Simulation summary

Boltzmann equation in r²SCAN+U predicts that NaCuO2 (Cmcm) has a relative contribution of phonon coherences to the lattice thermal conductivity at room temperature (BTE, r2SCAN+U) of 5.21 %, a maximum-to-minimum directional phonon thermal conductivity ratio at room temperature from r²SCAN+U of 4.3, a lowest directional κL at room temperature (r²SCAN+U) of 3.80 W m⁻¹ K⁻¹, a r2SCAN+U average phonon linewidth-to-frequency ratio at room temperature of 2.7 % and an average lattice thermal conductivity at room temperature from the Boltzmann transport equation with r2SCAN+U of 8.25 W m⁻¹ K⁻¹.
Boltzmann equation in r²SCAN+U predicts that hexagonal MnScO3 has a relative contribution of phonon coherences to the lattice thermal conductivity at room temperature (BTE, r2SCAN+U) of 8.53 % and a mean relative phonon linewidth at room temperature (BTE, r2SCAN+U) of 1.95 %.
Boltzmann equation in r²SCAN+U gives K5Cu3O4 (P2_1) a relative contribution of phonon coherences to the lattice thermal conductivity at room temperature (BTE, r2SCAN+U) of 48.03 %, a r2SCAN+U Boltzmann-transport phonon thermal conductivity anisotropy factor (highest/lowest direction) at room temperature of 1.26, a lattice thermal conductivity along the least conductive direction at room temperature (BTE, r2SCAN+U) of 0.61 W m⁻¹ K⁻¹, a mean relative phonon linewidth at room temperature (BTE, r2SCAN+U) of 6.06 % and a r2SCAN+U direction-averaged lattice thermal conductivity κL at room temperature of 0.69 W m⁻¹ K⁻¹.
Boltzmann equation in r²SCAN+U predicts that Fe3Ge2O8 (P21/c) has a relative contribution of phonon coherences to the lattice thermal conductivity at room temperature (BTE, r2SCAN+U) of 9.24 % and a r2SCAN+U average phonon linewidth-to-frequency ratio at room temperature of 1.6 %.
Boltzmann equation in r²SCAN+U gives BaSr2Y2Cu2PtO10 (Cm) a relative contribution of phonon coherences to the lattice thermal conductivity at room temperature (BTE, r2SCAN+U) of 21.32 % and a mean relative phonon linewidth at room temperature (BTE, r2SCAN+U) of 3.47 %.
Boltzmann equation in r²SCAN+U predicts that Pt2TiO6 (Pnnm) has a relative contribution of phonon coherences to the lattice thermal conductivity at room temperature (BTE, r2SCAN+U) of 2.21 %, a r2SCAN+U Boltzmann-transport phonon thermal conductivity anisotropy factor (highest/lowest direction) at room temperature of 2.99, a lattice thermal conductivity along the least conductive direction at room temperature (BTE, r2SCAN+U) of 13.78 W m⁻¹ K⁻¹, a mean relative phonon linewidth at room temperature (BTE, r2SCAN+U) of 1.70 % and a r2SCAN+U direction-averaged lattice thermal conductivity κL at room temperature of 24.0 W m⁻¹ K⁻¹.
Boltzmann equation in r²SCAN+U predicts that Y2Cu2O5 (Pnma) has a relative contribution of phonon coherences to the lattice thermal conductivity at room temperature (BTE, r2SCAN+U) of 6.91 % and a mean relative phonon linewidth at room temperature (BTE, r2SCAN+U) of 2.42 %.
Boltzmann equation in r²SCAN+U gives CrHfSbO6 (Pnc2) a relative contribution of phonon coherences to the lattice thermal conductivity at room temperature (BTE, r2SCAN+U) of 3.48 % and a mean relative phonon linewidth at room temperature (BTE, r2SCAN+U) of 0.86 %.
Boltzmann equation in r²SCAN+U predicts that MnAl2O4 (P4_122) has a relative contribution of phonon coherences to the lattice thermal conductivity at room temperature (BTE, r2SCAN+U) of 4.31 % and a mean relative phonon linewidth at room temperature (BTE, r2SCAN+U) of 1.11 %.
Boltzmann equation in r²SCAN+U predicts that Cs3Cu5O4 (P2_1/c) has a relative contribution of phonon coherences to the lattice thermal conductivity at room temperature (BTE, r2SCAN+U) of 34.47 %, a r2SCAN+U Boltzmann-transport phonon thermal conductivity anisotropy factor (highest/lowest direction) at room temperature of 1.29, a lattice thermal conductivity along the least conductive direction at room temperature (BTE, r2SCAN+U) of 0.48 W m⁻¹ K⁻¹, a mean relative phonon linewidth at room temperature (BTE, r2SCAN+U) of 3.41 % and a r2SCAN+U direction-averaged lattice thermal conductivity κL at room temperature of 0.55 W m⁻¹ K⁻¹.
Boltzmann equation in r²SCAN+U gives Sr4Cu2O7 (P2_1/c) a relative contribution of phonon coherences to the lattice thermal conductivity at room temperature (BTE, r2SCAN+U) of 10.00 %, a maximum-to-minimum directional phonon thermal conductivity ratio at room temperature from r²SCAN+U of 1.3, a lowest directional κL at room temperature (r²SCAN+U) of 3.31 W m⁻¹ K⁻¹, a r2SCAN+U average phonon linewidth-to-frequency ratio at room temperature of 2.9 % and an average lattice thermal conductivity at room temperature from the Boltzmann transport equation with r2SCAN+U of 3.77 W m⁻¹ K⁻¹.
Boltzmann equation in r²SCAN+U predicts that CmVO4 (I41/amd) has a relative contribution of phonon coherences to the lattice thermal conductivity at room temperature (BTE, r2SCAN+U) of 3.67 % and a r2SCAN+U average phonon linewidth-to-frequency ratio at room temperature of 2.1 %.
Boltzmann equation in r²SCAN+U gives Mg3VO4 (R-3m) a relative contribution of phonon coherences to the lattice thermal conductivity at room temperature (BTE, r2SCAN+U) of 1.18 % and a mean relative phonon linewidth at room temperature (BTE, r2SCAN+U) of 0.63 %.
Boltzmann equation in r²SCAN+U gives MgNiTiO(PO4)2 (Pnma) a relative contribution of phonon coherences to the lattice thermal conductivity at room temperature (BTE, r2SCAN+U) of 36.66 % and a mean relative phonon linewidth at room temperature (BTE, r2SCAN+U) of 4.14 %.
Boltzmann equation in r²SCAN+U gives AlMoO4 (Cmmm) a relative contribution of phonon coherences to the lattice thermal conductivity at room temperature (BTE, r2SCAN+U) of 1.93 % and a mean relative phonon linewidth at room temperature (BTE, r2SCAN+U) of 1.57 %.
Boltzmann equation in r²SCAN+U gives NiPtO3 (C2/m) a relative contribution of phonon coherences to the lattice thermal conductivity at room temperature (BTE, r2SCAN+U) of 1.94 % and a mean relative phonon linewidth at room temperature (BTE, r2SCAN+U) of 1.41 %.
Boltzmann equation in r²SCAN+U predicts that KGaV2O7 (P2_1/c) has a relative contribution of phonon coherences to the lattice thermal conductivity at room temperature (BTE, r2SCAN+U) of 24.27 %, a r2SCAN+U Boltzmann-transport phonon thermal conductivity anisotropy factor (highest/lowest direction) at room temperature of 1.29, a lattice thermal conductivity along the least conductive direction at room temperature (BTE, r2SCAN+U) of 2.26 W m⁻¹ K⁻¹, a mean relative phonon linewidth at room temperature (BTE, r2SCAN+U) of 2.55 % and a r2SCAN+U direction-averaged lattice thermal conductivity κL at room temperature of 2.58 W m⁻¹ K⁻¹.
Boltzmann equation in r²SCAN+U gives Cu3O2(BO3) (P21/c) a relative contribution of phonon coherences to the lattice thermal conductivity at room temperature (BTE, r2SCAN+U) of 12.18 % and a mean relative phonon linewidth at room temperature (BTE, r2SCAN+U) of 1.60 %.
Boltzmann equation in r²SCAN+U predicts that TaVO4 (I41md) has a relative contribution of phonon coherences to the lattice thermal conductivity at room temperature (BTE, r2SCAN+U) of 4.52 % and a r2SCAN+U average phonon linewidth-to-frequency ratio at room temperature of 1.7 %.
Boltzmann equation in r²SCAN+U predicts that NbV3O8 (Cm) has a relative contribution of phonon coherences to the lattice thermal conductivity at room temperature (BTE, r2SCAN+U) of 6.27 % and a mean relative phonon linewidth at room temperature (BTE, r2SCAN+U) of 2.12 %.
Boltzmann equation in r²SCAN+U predicts that NiMnO3 (R3c) has a relative contribution of phonon coherences to the lattice thermal conductivity at room temperature (BTE, r2SCAN+U) of 1.00 % and a mean relative phonon linewidth at room temperature (BTE, r2SCAN+U) of 0.80 %.
Boltzmann equation in r²SCAN+U predicts that CaNi2(VO)2(PO4)4 (Pmc2_1) has a relative contribution of phonon coherences to the lattice thermal conductivity at room temperature (BTE, r2SCAN+U) of 31.18 % and a mean relative phonon linewidth at room temperature (BTE, r2SCAN+U) of 2.96 %.
Boltzmann equation in r²SCAN+U gives V3Si2O8 (Pc) a relative contribution of phonon coherences to the lattice thermal conductivity at room temperature (BTE, r2SCAN+U) of 3.23 % and a r2SCAN+U average phonon linewidth-to-frequency ratio at room temperature of 1.0 %.
Boltzmann equation in r²SCAN+U gives CuTi2O5 (C2/c) a relative contribution of phonon coherences to the lattice thermal conductivity at room temperature (BTE, r2SCAN+U) of 15.25 % and a r2SCAN+U average phonon linewidth-to-frequency ratio at room temperature of 3.0 %.
Boltzmann equation in r²SCAN+U predicts that CoCrB2O6 (C2/c) has a relative contribution of phonon coherences to the lattice thermal conductivity at room temperature (BTE, r2SCAN+U) of 1.12 % and a mean relative phonon linewidth at room temperature (BTE, r2SCAN+U) of 0.64 %.
Boltzmann equation in r²SCAN+U gives double perovskite Ca2FeWO6 (P2_1/c) a relative contribution of phonon coherences to the lattice thermal conductivity at room temperature (BTE, r2SCAN+U) of 12.76 % and a mean relative phonon linewidth at room temperature (BTE, r2SCAN+U) of 2.50 %.
Boltzmann equation in r²SCAN+U gives Rb4Cu2HgO4 (Pmna) a relative contribution of phonon coherences to the lattice thermal conductivity at room temperature (BTE, r2SCAN+U) of 52.00 % and a mean relative phonon linewidth at room temperature (BTE, r2SCAN+U) of 8.00 %.
Boltzmann equation in r²SCAN+U+rVV10 predicts that LiCuCl4 (P21/c) has a relative contribution of phonon coherences to the lattice thermal conductivity at room temperature (BTE, r2SCAN+U) of 11.85 %, a lattice thermal conductivity along the least conductive direction at room temperature (BTE, r2SCAN+U) of 0.59 W m⁻¹ K⁻¹, a r2SCAN+U Boltzmann-transport phonon thermal conductivity anisotropy factor (highest/lowest direction) at room temperature of 3.25, a mean relative phonon linewidth at room temperature (BTE, r2SCAN+U) of 6.19 % and an average lattice thermal conductivity at room temperature from the Boltzmann transport equation with r2SCAN+U of 1.43 W m⁻¹ K⁻¹.
Boltzmann equation in r²SCAN+U predicts that Ba3CdCo2O6 (Pnma) has a relative contribution of phonon coherences to the lattice thermal conductivity at room temperature (BTE, r2SCAN+U) of 28.00 % and a mean relative phonon linewidth at room temperature (BTE, r2SCAN+U) of 5.40 %.
Boltzmann equation in r²SCAN+U predicts that YCrTeO6 (P-31c) has a relative contribution of phonon coherences to the lattice thermal conductivity at room temperature (BTE, r2SCAN+U) of 2.50 % and a mean relative phonon linewidth at room temperature (BTE, r2SCAN+U) of 0.81 %.
Boltzmann equation in r²SCAN+U predicts that MgRh2TiO6 (Pc) has a relative contribution of phonon coherences to the lattice thermal conductivity at room temperature (BTE, r2SCAN+U) of 3.35 %, a r2SCAN+U Boltzmann-transport phonon thermal conductivity anisotropy factor (highest/lowest direction) at room temperature of 1.24, a lattice thermal conductivity along the least conductive direction at room temperature (BTE, r2SCAN+U) of 10.58 W m⁻¹ K⁻¹, a mean relative phonon linewidth at room temperature (BTE, r2SCAN+U) of 1.15 % and an average lattice thermal conductivity at room temperature from the Boltzmann transport equation with r2SCAN+U of 11.95 W m⁻¹ K⁻¹.
Boltzmann equation in r²SCAN+U gives Nd3Ni2TaO9 (P2_1/c) a relative contribution of phonon coherences to the lattice thermal conductivity at room temperature (BTE, r2SCAN+U) of 20.81 % and a r2SCAN+U average phonon linewidth-to-frequency ratio at room temperature of 2.6 %.